Simulation summary

With ωB97M-V/SMD//B3LYP-D4, we obtain for aqueous-phase scission of the silicon–oxygen bond in SiF3-OSi(OH)3 (a molecular model for SiO2) by HF (microsolvated with 1 extra H2O, 1 mol·L⁻¹ etchant, associative (via adduct)) (remark: this method missed its lab check; a structure keeps a stray imaginary mode) an INT2 (adduct) electronic energy relative to infinitely separated reactants of -27.7 kJ/mol.
Calculations on the recoil ejection of AsH from the surface of GaAs(110) with every top-layer Ga capped by one OH group and every top-layer As capped by one H (whole AsH group kicked along the outward surface normal, 3 As–Ga bonds to the surface, group's As atom 2.08 Å below the topmost atom, 1.35 nm² cell, 0 K) with PBEsol on r2SCAN geometries (remark: not checked against measurements) yield an energy cost of removing a neutral AsH group with both fragment and surface held rigid of 5.43 eV.
With PBEsol at r2SCAN's lattice, we obtain for Ga on Al's site next to Si on Al's site in α-Al2O3 (R-3c) (charge -1, C3 symmetry) an average distance between the defect Si atom and 6 neighboring O atoms of 1.817 Å.
With BEEF-vdW on rev-vdW-DF2 geometries, we obtain for an ordered monolayer of the thiol C12H26S (R-SH → RS* + ½ H2, R = dodecyl) on clean Re(0001) (remark: this kind of calculation missed its lab check) a SAM packing density with the lowest energy per adsorbate (3.81 vs 4.36 vs 5.08) of 3.81 molecules/nm².